Crystal	Space group	System	Functional	Remark	Result
lanthanum titanium germanide LaTi2Ge4	I4/mmm	-	DFT-PBEsol	-	phonon-limited resistivity at 300 K 47 μΩ cm
vanadium tungsten boride VWB2	Amm2	under 10 GPa pressure	DFT-r2SCAN	-	lattice constant a 2.998 Å; lattice constant b 3.074 Å; lattice constant c 8.148 Å; density 11.34 g/cm³; mean distance to the nearest neighbour 2.031 Å; mean distance from the W site to its 7 nearest neighbours 2.293 Å
AlAsGaN	P2221	under biaxial strain of +1% in the (010) plane	PET-OMat-S (machine-learned potential)	-	volume 17 Å³/atom
ordered MoSn1.5Ge0.5	Fmm2	-	DFT-HSE06	-	density of states within about 0.2 eV of the Fermi level 0.243 states/eV per atom
beryllium zinc selenide BeZn3Se4	Pm	under biaxial strain of +2.4% in the (010) plane	SevenNet-l3i5 (machine-learned potential)	-	volume 23 Å³/atom
cesium sodium tantalum sulfide CsNa2TaS4	I-42m	-	PET-MAD-S 1.6 (machine-learned potential)	-	energy of formation -1.4 eV/atom
H2SnTe	R-3m	-	rVV10	without LO-TO splitting	top optical phonon 1061 cm-1
intermetallic ZrNi2Cu3	P6/mmm	-	DFT-HSE06	-	volume 13 Å³/atom
intermetallic V3Mn	P4/mmm	-	DFT-HSE06	-	density of states within about 0.2 eV of the Fermi level 0.612 states/eV per atom; mean Fermi velocity 5.594 10⁵ m/s; shear modulus (Hill average) 89.91 GPa; Young's modulus (Hill average) 239.1 GPa; elastic constant C11 406.3 GPa; elastic constant C12 188.3 GPa
CaSeO4	I41/amd	-	PET-OMAD-S (machine-learned potential)	-	volume 14 Å³/atom
cesium hexabromotungstate(V)	R-3m	under biaxial strain of +4.5% in the (0001) plane	DFT-r2SCAN	-	strain normal to the (0001) plane -1.356 %
C3GeSi4	Pmm2	ε_biax = +2% in the (001) plane, all other strains zero	DFT-HSE06	-	calculated band gap 0.0 eV